Simulation summary

crystal & functional & remark & energy of formation from CH4(g), H2O(g) and H2(g) [eV] \\
\hline
CH2C(O)O/Ru(10-15) & optB88-vdW//rev-vdW-DF2 & the same calculation in rev-vdW-DF2 missed its lab check & 1.05 \\